With PBEsol, we obtain for gamma-CuI (space group F-43m) an electron effective mass m* of 0.14 m0. When it is measured, the electron mass is 0.3 m_e (γ, zincblende).

Calculations on Nb2LiNaO6 (space group R3) with PBE0@PBE yield a calculated min. direct gap of 5.790 eV.

Calculations on wurtzite ZnS (-1.2% [11-20] uniaxial strain) with PBEsol yield an average Poisson strain of 0.353 %.

Calculations on Cr2FeCoO6 (space group R3) (-1% biaxial strain in the (11-20) plane) with SevenNet-0 (machine-learned potential) yield a strain energy E_s of 1.173 meV/atom and an average of the two in-plane principal stresses (tension taken as positive) of -1.881 GPa.